Calculated properties

Within HSE06, near-interface As_In in an Al$_2$O$_3$/InAs(001) stack with an In-terminated InAs surface (6.8 Å into the InAs from interface 1, the upper cation-terminated (001) face of InAs against Al2O3, at a site bonded to 4 As) (remark: one site in one model; one charge is only metastable; this method missed its lab check) is found to have a position of the vertical +1 → 0 level above the top of the valence band of InAs of 0.68 eV, a lattice relaxation energy following the vertical +1 → 0 transition of 0.16 eV, a position of the vertical 0 → +1 level above the top of the valence band of InAs of 0.36 eV, a lattice relaxation energy following the vertical 0 → +1 transition of 0.17 eV and a ΔQ = (Σ m$_i$ ΔR_i²)^½ between charge states +1 and 0 of 2.8 amu^½ Å.